DFT results

Q: What does r2SCAN+rVV10 give for the etch step CF4(g) → CF2 (on 1 N) + 2 F (each on 1 Al), with the surface's Al-N formed, and Al-N parted (CF4 breaking its C-F bond) on unpassivated AlN(10-10) surface (0.93 nm² supercell) (remark: crowded by its periodic images)?
A: The scissile F–C bond length in the transition structure is 2.11 Å.